Computed values

Within r2SCAN+rVV10, AsH3 adsorbed on a free sheet of graphene (coverage 0.77 per nm², intact) is found to have a shortest nonbonded distance from adsorbate As to surface C of 3.43 Å and a largest change in As-H bond length on adsorption of 0.002 Å.